Computed values

| formula | space group | method | remark | result |
|---|---|---|---|---|
| rhombohedral GaBiO3 | R3c | r2SCAN | - | hole self-trapping energy 0.46 eV; hole polaron level depth (ε_pol − E_VBM) 1.23 eV |
| rhombohedral K3Cu(CN)4 (potassium tetracyanidocuprate(I)) | R3c | r²SCAN+rVV10 | - | hole self-trapping energy 0.87 eV; hole polaron level depth (ε_pol − E_VBM) 2.01 eV |
| trigonal Ca3Ga3Ge2TaO14 | P321 | r2SCAN | - | hole self-trapping energy 1.24 eV; hole polaron level depth (ε_pol − E_VBM) 2.79 eV |
| β-indium(III) iodate | - | r²SCAN+rVV10 | - | hole self-trapping energy 0.72 eV; hole polaron level depth (ε_pol − E_VBM) 2.32 eV |
| 15R-zinc monosulfide | - | r2SCAN | no self-trapped carrier was found | hole self-trapping energy 0.00 eV |
| triclinic SrGeO3 (strontium metagermanate) | P-1 | r2SCAN | - | hole self-trapping energy 0.77 eV; hole polaron level depth (ε_pol − E_VBM) 1.97 eV |
| BiTa3O9 | P21/m | r2SCAN | - | hole self-trapping energy 0.65 eV; hole polaron level depth (ε_pol − E_VBM) 2.01 eV |
| triclinic ordered Na0.75Li0.25CO2 | P-1 | r²SCAN+rVV10 | - | hole self-trapping energy 1.36 eV; hole polaron level depth (ε_pol − E_VBM) 3.38 eV |
| trigonal Ca10O26P6 | P-3 | r2SCAN | - | hole self-trapping energy 1.63 eV; hole polaron level depth (ε_pol − E_VBM) 3.17 eV; STH level depth on oxygen 3.17 eV |
| Be3Ga4Si3B2N12 | Pc | r2SCAN | - | hole self-trapping energy 0.06 eV; hole polaron level depth (ε_pol − E_VBM) 1.04 eV |
| orthorhombic VZnMgBiO6 | Ama2 | r2SCAN | - | hole self-trapping energy 0.40 eV; hole polaron level depth (ε_pol − E_VBM) 0.88 eV |
| triclinic TlDy15O25 | P1 | r2SCAN | - | hole self-trapping energy 1.14 eV; hole polaron level depth (ε_pol − E_VBM) 2.51 eV |
| tetragonal WAl2O6 | P42/mnm | r2SCAN | - | hole self-trapping energy 0.25 eV; hole polaron level depth (ε_pol − E_VBM) 1.53 eV |
| cubic Cs2GeF6 (caesium hexafluorogermanate) | Fm-3m | r²SCAN+rVV10 | - | hole self-trapping energy 1.66 eV; hole polaron level depth (ε_pol − E_VBM) 4.24 eV |
| orthorhombic InNaGeO4 | Pnma | r2SCAN | - | hole self-trapping energy 0.68 eV; hole polaron level depth (ε_pol − E_VBM) 1.80 eV |
| monoclinic Li29Zn2O(CN2)15(NH2) | Cm | r2SCAN | - | hole self-trapping energy 0.84 eV; hole polaron level depth (ε_pol − E_VBM) 1.69 eV |
| CsNbBAsO6 | Pna21 | r2SCAN | - | hole self-trapping energy 0.83 eV; hole polaron level depth (ε_pol − E_VBM) 2.03 eV |
| monoclinic BeHgF4 | P21/c | r2SCAN | - | hole self-trapping energy 1.31 eV; hole polaron level depth (ε_pol − E_VBM) 3.69 eV |
| Na2TeO3 | P21/c | r²SCAN+rVV10 | - | hole self-trapping energy 0.26 eV; hole polaron level depth (ε_pol − E_VBM) 1.21 eV |
| triclinic NaSi19C18H15 | P1 | r²SCAN+rVV10 | - | hole self-trapping energy 0.80 eV; hole polaron level depth (ε_pol − E_VBM) 1.54 eV |
| Rb2LiInF6 | Fm-3m | r2SCAN | - | hole self-trapping energy 1.56 eV; hole polaron level depth (ε_pol − E_VBM) 4.42 eV |
| Ba2HfSnO6 | Fm-3m | r2SCAN | - | hole self-trapping energy 0.28 eV; hole polaron level depth (ε_pol − E_VBM) 1.02 eV |
| monoclinic Na3HI2 | C2/c | r²SCAN+rVV10 | - | hole self-trapping energy 1.07 eV; hole polaron level depth (ε_pol − E_VBM) 4.18 eV |
| tetragonal ZnSeO4 (zinc selenate) | I-4 | r2SCAN | - | hole self-trapping energy 0.75 eV; hole polaron level depth (ε_pol − E_VBM) 2.22 eV |
| hexagonal SiO2 (silicon(IV) oxide) | P6/mmm | r²SCAN+rVV10 | - | hole self-trapping energy 0.37 eV; hole polaron level depth (ε_pol − E_VBM) 1.61 eV |
| monoclinic Cs8N22O2 | Pc | r2SCAN | - | hole self-trapping energy 1.41 eV; hole polaron level depth (ε_pol − E_VBM) 3.11 eV |
| orthorhombic SiS2 | Ibam | r²SCAN+rVV10 | no self-trapped carrier was found | hole self-trapping energy 0.00 eV |
| rhombohedral Zr2Na4Si3O12 | R-3c | r2SCAN | - | hole self-trapping energy 0.78 eV; hole polaron level depth (ε_pol − E_VBM) 2.38 eV |
| MgO | Fm-3m | r2SCAN | - | hole self-trapping energy 0.33 eV; hole polaron level depth (ε_pol − E_VBM) 1.12 eV; STH level depth on oxygen 1.12 eV |
| rhombohedral Sr5MgAl2B6O18 | R-3 | r2SCAN | - | hole self-trapping energy 1.24 eV; hole polaron level depth (ε_pol − E_VBM) 2.68 eV |
| H2SiCO | I212121 | r²SCAN+rVV10 | - | hole self-trapping energy 0.32 eV; hole polaron level depth (ε_pol − E_VBM) 1.35 eV |
| hexagonal V3Sr5O13 | P-6 | r2SCAN | - | hole self-trapping energy 1.23 eV; hole polaron level depth (ε_pol − E_VBM) 2.23 eV |